## Li<sub>2</sub>TaNbO<sub>6</sub> (C2, #5), +3% uniaxial deformation along [001]
PBEsol results
strain-induced change in total energy: 2.610 meV/atom
uniaxial stress (tension positive): 2.788 GPa